DFT results

| crystal | symmetry | case | theory | remark | result |
|---|---|---|---|---|---|
| AlTa4B10 | No. 191 | - | DFT-PBEsol | - | E_form -0.58 eV per atom |
| hexagonal Bi2Si3O9 | P63/m | Ir-for-Bi substitution, 1 in 4 | optPBE-vdW | - | substitution energy E_sub 4.58 eV |
| Nb2ScB6 | No. 162 | neutral V_{B} center, 54-atom host supercell | DFT (r2SCAN) | - | mean outward NN displacement Δr around the defect 0.051 Å; max. displacement of host atoms 0.070 Å |
| Ni3Cu2Ti | No. 44 | - | hybrid DFT (HSE06) | - | calculated VBM–CBM gap 0.00 eV |
| Zn3Se2Te | No. 21 | neutral H_{i} center, 24-atom host supercell | DFT (r2SCAN) | - | max. displacement of host atoms 0.346 Å |
| YHBrI | No. 164 | - | MS0 | doubtful: it includes the strain energy of another functional's geometry | E_form -1.57 eV per atom |
| Al6N2P3As | No. 8 | Sb_{N} center (site 1 of 2), 1 out of 6 | hybrid DFT (HSE06) | - | calculated widest DOS gap near the Fermi level EF 1.005 eV; calculated energy separation between the highest filled and lowest empty states 1.005 eV |
| Cs2SrSnGeSe4 | Cm | - | PBEsol+D3(BJ) | doubtful: it includes the strain energy of another functional's geometry | E_form -1.19 eV per atom |
| ordered Ba0.8Sr0.2Te | No. 69 | P_{Te} center (next to 5 Ba and 1 Sr), 1 out of 15 | hybrid DFT (HSE06) | - | calculated widest DOS gap near the Fermi level EF 1.953 eV; calculated energy separation between the highest filled and lowest empty states 0.000 eV |
| NiSeO4 | No. 63 | S_{Se} center, 1 out of 6 | DFT (r2SCAN) | - | substitution energy E_sub -3.18 eV |
| ordered InAs0.75Sb0.25 | No. 25 | neutral F_{i} center, 32-atom supercell, elemental reference states | MS-B86bl | doubtful: it includes the strain energy of another functional's geometry | defect formation energy -1.99 eV |
| WTe2 | No. 31 | nanosheet, thickness of 2 layers | r2SCAN+rVV10 | - | cleavage energy 0.35 J/m^2 |
| Pt3Zr2Se10 | No. 164 | Sb_{Se} center (site 4 of 5), 1 out of 30 | r2SCAN+D3(BJ) | - | substitution energy E_sub 2.40 eV |
| In3Zr2Sc | No. 65 | Ta_{Sc} center, 1 out of 6 | rev-vdW-DF2 | - | D(E) averaged from about 0.4 eV below to about 0.4 eV above EF 0.769 states/eV per atom |
| RbKZn2P2 | P-3m1 | - | MACE-MPA-0+D3(BJ) (machine-learned potential) | without LO-TO splitting | highest Γ-point phonon frequency 298 cm-1 |
| CuNi2Co7 | No. 156 | Ru_{Co} center (site 4 of 7), doped with 14.3% ruthenium | PBEsol+SOC | - | D(E) averaged from about 0.4 eV below to about 0.4 eV above EF 1.099 states/eV per atom; net μ_spin per cell 10.59 μB; maximum local spin moment 1.674 μB; magnitude of the largest atomic orbital magnetic moment 0.082 μB |
| NbZr2Se6 | No. 12 | nanosheet, number of layers: 1 | MACE-MPA-0 (machine-learned potential) | doubtful: it includes the strain energy of another functional's geometry | E_form -1.13 eV per atom |
| Sn2SiGe3Se12 | No. 1 | - | PBEsol+D3(BJ) | doubtful: it includes the strain energy of another functional's geometry | E_form -0.13 eV per atom |
| Ag7Pt3 | No. 25 | (110) surface plane, t_film = 9.2 Å | hybrid DFT (HSE06) | - | vacuum work function 4.73 eV |
| In2Mg | No. 8 | (010) surface plane, t_film = 6.7 Å | hybrid DFT (HSE06) | - | D(E) averaged from about 0.2 eV below to about 0.2 eV above EF 0.324 states/eV per atom |
| Bi2ZnBa2 | No. 15 | Sb_{Zn} center, 1 out of 6 | DFT-PBEsol | - | calculated energy separation between the highest filled and lowest empty states 0.000 eV |
| Bi2VZr3Hf3 | No. 157 | Ta_{Zr} center, 1 out of 9 | AM05 | doubtful: it includes the strain energy of another functional's geometry | substitution energy E_sub 1.42 eV |
| TiTa2Ba3O9 | No. 164 | - | DFT-PBEsol | - | V/N 13.2 Å3/atom |
| PtRhMnMg | No. 216 | (110) surface plane, t_film = 8.6 Å | DFT-PBEsol | - | mean nearest-neighbour distance 2.599 Å; geometric slab thickness excluding atomic radii 7.091 Å; shortest interatomic distance 2.556 Å |